{"formula": "cubic Mg3Ca", "sg": "Fm-3m", "xc": "PET-MAD-S 1.6 (machine-learned potential)", "mean atomic volume [Å³/atom]": 26}
{"formula": "cubic titanium orthosilicate (TiSiO4)", "sg": "F-43m", "xc": "MS2", "mean atomic volume [Å³/atom]": 21}